Simulation summary

Sn on Hf's site next to interstitial H in monoclinic HfO2 [P21/c] (net spin 1 μB at charge -2 and 0 μB at charge -3) was studied in HISS (remark: one charge is never the lowest (negative U); the pair isn't bound at some charges; such values missed their lab check), where its vertical transition energy for radiative electron capture, initial charge state -2 equals 0.20 eV and its vertical defect-to-conduction-band transition energy, initial charge -3 equals 2.87 eV. Within HSE06, the (Li$_{\mathrm{Zn}}$–Sn$_{\mathrm{In}}$) defect complex in ZnGaInO$_4$ [P2/m] (with an ordered cation distribution, In sublattice site surrounded by 6 O at 2.19 Å on average, net spin moment 1 μB when the charge is +1 and 0 μB when it is 0, in a metastable geometry when it is +1) (remark: the pair isn't bound at some charges; such energies were too low in their lab check) is found to have a vertical transition energy for radiative electron capture, initial charge state +1 of 1.63 eV and a vertical valence-band-to-defect transition energy, initial charge +1 of 1.39 eV. Within r²SCAN, Co on Si's site in 3C-SiC [F-43m] (net spin 0 μB at charge +1 and 1 μB at charge 0) (remark: such energies were too low in their lab check) is found to have a vertical transition energy for radiative electron capture, initial charge state +1 of 0.50 eV, a vertical defect-to-conduction-band transition energy, initial charge 0 of 1.10 eV, a vertical optical emission energy, defect to valence band, charge 0 before capture of 0.63 eV and a vertical valence-band-to-defect transition energy, initial charge +1 of 1.22 eV. The point defect As$_{\mathrm{Al}}$ in AlN (total magnetization (μB): 0 for q = +2, 1 for q = +1) was studied in HSE06 (remark: one charge is never the lowest (negative U); such energies were too low in their lab check), where its vertical transition energy for radiative electron capture, initial charge state +2 equals 0.73 eV, its vertical defect-to-conduction-band transition energy, initial charge +1 equals 3.52 eV, its vertical optical emission energy, defect to valence band, charge +1 before capture equals 2.07 eV and its vertical valence-band-to-defect transition energy, initial charge +2 equals 4.86 eV. The point defect C$_{\mathrm{La}}$ in A-La$_2$O$_3$ (total spin moment of 1 μB in the -2 charge state and 2 μB in the -3 charge state, with a metastable structure in the -2 charge state) was studied in r²SCAN (remark: one charge is never the lowest (negative U); the same atoms are lower as another defect; such energies were too low in their lab check), where its vertical transition energy for radiative electron capture, initial charge state -2 equals 0.38 eV and its vertical defect-to-conduction-band transition energy, initial charge -3 equals 2.66 eV. The point defect O$_{\mathrm{i}}$ in monoclinic ZrO$_2$ (total magnetization (μB): 1 for q = +1, 0 for q = 0) was studied in HSE06 (remark: one charge is never the lowest (negative U); such energies were too low in their lab check), where its vertical transition energy for radiative electron capture, initial charge state +1 equals 2.56 eV. The point defect Se$_{\mathrm{O}}$ in ZnO (total magnetization (μB): 1 for q = +1, 0 for q = 0) was studied in DD-r2SCAN (remark: such values missed their lab check), where its vertical transition energy for radiative electron capture, initial charge state +1 equals 1.98 eV, its vertical defect-to-conduction-band transition energy, initial charge 0 equals 3.21 eV, its vertical optical emission energy, defect to valence band, charge 0 before capture equals 0.14 eV and its vertical valence-band-to-defect transition energy, initial charge +1 equals 1.37 eV. Within r²SCAN, the (Ge$_{\mathrm{Ga}}$–Li$_{\mathrm{Ga}}$) defect complex in GaN (total magnetization (μB): 2 for q = +1, 1 for q = 0) (remark: one charge would lose its carrier to a band; such energies were too low in their lab check) is found to have a vertical transition energy for radiative electron capture, initial charge state +1 of 2.15 eV and a vertical valence-band-to-defect transition energy, initial charge +1 of 0.21 eV.